First-principles data

| crystal | system | functional | remark | shift of the electron barrier (positive if the effective work function rises) [eV] |
|---|---|---|---|---|
| H_O in the TiN(001)–m-HfO2(010)–TiN(001) capacitor stack with 3.7 surplus O per nm² | at interface 1, 2.0 Å away from the last atomic plane of the electrode, bonded to 2×Hf and 1×Ti, 9.4×10¹³ cm⁻² | hybrid DFT (HSE06) | one site in one model; only its sign was checked against measurements | -0.02 |